First-principles data

r2SCAN gives the (110) Ag2Sc surface (I4/mmm, no. 139) (outermost layer Ag2Sc, subsurface Ag2Sc) a surface energy per unit area of 1.22 J m⁻². r2SCAN gives the (20-1) surface of Ga4NbO8 (C2/m) (ending in O over Ga) a surface energy per unit area of 0.91 J m⁻². r2SCAN+U gives the (100) surface of FeAlO(PO4) (P21/c) (ending in Fe over O) a surface energy per unit area of 0.81 J m⁻². r2SCAN gives the (001) surface of AlVO4 (C2/m) (ending in 2 O over Al) a surface energy per unit area of 0.60 J m⁻².